Calculated properties

Compound; Functional; Remark; Result
WH3F3 + SiH4 → WH4F2 + SiH3F (gas-phase ligand exchange); PW6B95-D3(BJ)//ωB97X-D3(BJ); not checked against measurements; H(TS) − H(separated reactants) at 298 K on the singlet (S = 0) surface 34.3 kJ/mol
the gas-phase protolysis BCl3 + CH3SH → BCl2SCH3 + HCl; CCSD(T)//ωB97X-D3(BJ); the same calculation in ωB97M-V missed its lab check on activation energies; H(TS) − H(separated reactants) at 298 K on the singlet (S = 0) surface 69.2 kJ/mol
ligand swap between SiH[N(CH3)2]3 and Zn(C2H5)2 in the gas phase, forming Si(CH2CH3)[N(CH3)2]3 + ZnH(C2H5); PW6B95-D3(BJ)//ωB97X-D3(BJ); not checked against measurements; H(TS) − H(separated reactants) at 298 K on the singlet (S = 0) surface 85.5 kJ/mol
gas-phase formation of Sn(CH3O)(CH3)3 and CH4 from Sn(CH3)4 and CH3OH by protonolysis; ωB97M-V//ωB97X-D3(BJ); this method missed its lab check on activation energies; H(TS) − H(separated reactants) at 298 K on the singlet (S = 0) surface 130.4 kJ/mol
homogeneous gas-phase silylation step MoBr4 + SiHCl3 → Mo(SiCl3)Br3 + HBr; r²SCAN-D4//ωB97X-D3(BJ) (ωB97X-V for some structures); not checked against measurements; activation enthalpy ΔH‡ at 298 K for the triplet pathway from isolated reactants 126.9 kJ/mol
insertion reaction SiH(CH3)3 + GeH2 → CH3GeH2SiH(CH3)CH3 in the gas phase; PW6B95-D3(BJ)//ωB97X-D3(BJ); the same calculation in ωB97M-V missed its lab check on activation energies; H(TS) − H(separated reactants) at 298 K on the singlet (S = 0) surface 60.0 kJ/mol
gas-phase abstraction Ru(CH3)Cp(CO)2 + NH2 → Ru(CH2)Cp(CO)2 + NH3; PW6B95-D3(BJ)//ωB97X-D3(BJ); the same calculation in ωB97M-V missed its lab check on activation energies; ΔH‡(298 K) relative to separated reactants on the doublet surface 8.9 kJ/mol
gas-phase protolysis Ni(CH2CHCH2)Cp + PH3 → Ni(PH2)Cp + CH3CHCH2; ωB97M-V//ωB97X-D3(BJ); this method missed its lab check on activation energies; activation enthalpy ΔH‡ at 298 K for the triplet pathway from isolated reactants 120.9 kJ/mol